DFT results

A (01-12) slab of La3SbAs2 (space group P-3m1) was studied in r2SCAN+rVV10, where its surface formation energy equals 0.73 J/m².
The (041) surface of La2Ni2In (space group Cmmm) (no spin) was studied in DFT-r2SCAN, where its surface formation energy equals 0.87 J/m².
Within DFT-r2SCAN, a (001) slab of PbCe2N2 (space group I4/mmm) is found to have a surface formation energy of 0.86 J/m².
Within r2SCAN+rVV10, the (10-12) surface of Zr2InN (space group P63/mmc) is found to have a surface formation energy of 1.90 J/m².